According to r2SCAN+U, MnAlF7 (C2) has a crystal density of 3.65 g/cc and an energy relative to competing phases of 15 meV per atom.